When the band of the rock of CH3 bonded to Si (the 2nd highest in wavenumber of 3 such; 2 modes per cell) at the reacting site after the step N-H* + SiMe3(NMe2) → N-SiMe3* + HNMe2 on Si(100)-(2×1) with coadsorbed NH₂ and H (one pair per dimer, all NH₂ along one edge of the dimer row) (1.2 nm² cell) is calculated with rev-vdW-DF2 (remark: not checked against measurements; the product may have lower forms), the infrared intensity per cell for polarization perpendicular to the surface is 6.8 km/mol.

When an O atom (bonded to 1 In and 2 Ga; 3.17 Å from the defect) at interstitial H (charge -1; as a hydroxyl; nearest metals Ga at 2.5 Å, In at 2.7 Å, Ga at 3.2 Å, In at 3.2 Å and Ga at 3.5 Å) in amorphous In-Ga-Zn oxide (In:Ga:Zn = 2:2:1) is calculated with r²SCAN (remark: not checked against measurements; a learned potential made the glass; it may ionize in a larger cell; metals trap two of the electrons, and in HSE06 such forms are almost never as stable as charge +1; includes a lasting rearrangement of the glass; without the cell's charged background, about 0.2 eV higher per unit of positive charge; with the core hole its sign may differ), the O 1s BE shift (initial state only) vs. mean O BE of the defect-free film is 0.23 eV and the initial-state chemical shift of the O 1s XPS binding energy from the same atom's defect-free value is -0.03 eV.

We ran PBEsol (partly with r²SCAN force constants) + T-matrix and Boltzmann transport on a Cd(C) center in diamond (carbon) (charge +1, 3 unpaired electrons, no free-carrier scattering, 1e20 defects/cm³) (remark: the same calculation in r2SCAN missed its lab check on dopants that give free carriers; leaves out scattering by the defect's spin or reorientation; from a small supercell, whose images affect the defect strongly) and found that its κL (300 K, defect mass perturbation only) is 534 W/(m K) and its phonon thermal conductivity at 300 K with defect-induced force-constant changes but no mass difference is 754 W/(m K).

We ran ωB97M-V//r²SCAN+rVV10 on imidazole adsorbed on dried amorphous SiO2, with strained, exposed Si and 1.4 free OH per nm² (coverage 0.69 per nm², intact) (remark: the same calculation in r2SCAN+rVV10 missed its lab check; one small patch, and a learned potential made the glass; the surface is metastable, as it has a lower form) and found that its electronic adsorption energy ΔE_ads, exothermic negative is -1.97 eV.